DFT results

According to PBE, the (100) surface of CoNiSi4 [C2/m] (18.5 Å film) has an electron work function of 4.9 eV.
At the PBE level, a (11-20)-oriented surface of RhCo [No. 187] (8.0 Å film) shows an electron work function of 4.4 eV.